{"formula": "amorphous InGaZnO4 (cooled at 3 K/ps)", "case": "O atom (bonded to 1 In and 2 Ga; to 1 In, 2 Ga and 1 Zn without the defect; 3.37 Å from the defect) at interstitial H (charge -1; as H on metal; nearest metals Zn at 1.7 Å, In at 1.8 Å, In at 2.8 Å, Ga at 3.3 Å and Zn at 3.5 Å)", "xc": "LAK on r²SCAN geometries", "remark": "such values missed their lab check; a learned potential made the glass; usually not the lowest form at this charge", "quadrupole coupling C_Q of ¹⁷O [MHz]": 5.59}
{"formula": "amorphous InGaO_x (In/Ga = 1/1)", "case": "O atom (bonded to 2 In and 1 Ga at 1.89 to 2.14 Å), quenched structure 4, no defects", "xc": "r²SCAN with semicore states", "remark": "such values missed their lab check; a learned potential made the glass", "quadrupole coupling C_Q of ¹⁷O [MHz]": 4.77}
{"formula": "amorphous indium gallium zinc oxide with an atomic ratio of In:Ga:Zn = 1:1:4", "case": "O atom (bonded to 4 Zn; 2.66 Å from the defect) at an O vacancy holding one H (charge -1; as H on metal; the missing O was bonded to 4 Zn; nearest metals Zn at 1.9 Å, Zn at 2.1 Å, Zn at 2.1 Å, Zn at 2.8 Å and Zn at 3.0 Å)", "xc": "r²SCAN", "remark": "such values missed their lab check; a learned potential made the glass; it may ionize in a larger cell; metals trap two of the electrons, and in HSE06 such forms are almost never as stable as charge +1", "quadrupole coupling C_Q of ¹⁷O [MHz]": -3.61, "field-gradient asymmetry η": 0.79}
{"formula": "amorphous indium gallium zinc oxide with an atomic ratio of In:Ga:Zn = 2:1:3", "case": "O atom (bonded to 1 In, 1 Ga and 2 Zn; 2.83 Å from the defect) at an O vacancy (charge 0; the missing O was bonded to 1 In, 2 Ga and 1 Zn; nearest metals Ga at 1.5 Å, In at 1.9 Å, Zn at 2.0 Å, Ga at 2.4 Å and In at 3.2 Å)", "xc": "r²SCAN", "remark": "such values missed their lab check; a learned potential made the glass", "quadrupole coupling C_Q of ¹⁷O [MHz]": 1.98, "field-gradient asymmetry η": 0.45}
{"formula": "amorphous indium gallium zinc oxide with an atomic ratio of In:Ga:Zn = 2:2:1", "case": "O atom (of a hydroxyl; neighbours In at 2.20 Å (which has 5 O), In at 2.32 Å (4 O), In at 2.33 Å (6 O); H at 1.021 Å; 1.02 Å from the defect) at interstitial H (charge -1; as a hydroxyl; nearest metals In at 2.5 Å, In at 2.7 Å, Ga at 2.8 Å, In at 2.8 Å and In at 2.9 Å)", "xc": "LAK on r²SCAN geometries", "remark": "such values missed their lab check; a learned potential made the glass; metals trap two of the electrons, and in HSE06 such forms are almost never as stable as charge +1; the sign means little, as η is near 1", "quadrupole coupling C_Q of ¹⁷O [MHz]": -3.18, "field-gradient asymmetry η": 0.95}
{"formula": "amorphous InGaO_x (In/Ga = 1/2)", "case": "O atom (bonded to 1 In and 2 Ga; 2.48 Å from the defect) at interstitial H (charge -1; as H on metal; nearest metals Ga at 1.8 Å, In at 1.9 Å, In at 2.7 Å, Ga at 2.9 Å and Ga at 3.4 Å)", "xc": "LAK on r²SCAN geometries", "remark": "such values missed their lab check; a learned potential made the glass; usually not the lowest form at this charge", "quadrupole coupling C_Q of ¹⁷O [MHz]": 3.72}
{"formula": "amorphous indium gallium zinc oxide with an atomic ratio of In:Ga:Zn = 1:1:2", "case": "O atom (bonded to 1 In and 2 Zn; 3.61 Å from the defect) at interstitial H (charge +1; as a hydroxyl; nearest metals In at 2.5 Å, In at 2.6 Å, Zn at 2.7 Å, In at 2.8 Å and Zn at 2.8 Å)", "xc": "LAK on r²SCAN geometries", "remark": "such values missed their lab check; a learned potential made the glass", "quadrupole coupling C_Q of ¹⁷O [MHz]": -2.17}
{"formula": "amorphous indium gallium zinc oxide with an atomic ratio of In:Ga:Zn = 3:1:2", "case": "O atom (bonded to 3 In and 1 Zn at 1.93 to 2.15 Å), quenched structure 7, no defects", "xc": "HSE06 on r²SCAN geometries", "remark": "such values missed their lab check; a learned potential made the glass; the sign means little, as η is near 1", "quadrupole coupling C_Q of ¹⁷O [MHz]": 0.34}
{"formula": "amorphous indium gallium zinc oxide with an atomic ratio of In:Ga:Zn = 5:1:6", "case": "O atom (bonded to 2 In and 1 Ga at 1.84 to 2.16 Å), quenched structure 4, no defects", "xc": "r²SCAN", "remark": "such values missed their lab check; a learned potential made the glass", "quadrupole coupling C_Q of ¹⁷O [MHz]": 5.04, "field-gradient asymmetry η": 0.46}
{"formula": "amorphous In-Ga-Zn oxide (In:Ga:Zn = 4:2:3)", "case": "O atom (bonded to 3 In at 2.03 to 2.10 Å), defect-free, quenched sample 4", "xc": "HSE06 on r²SCAN geometries", "remark": "such values missed their lab check; a learned potential made the glass", "quadrupole coupling C_Q of ¹⁷O [MHz]": 5.49}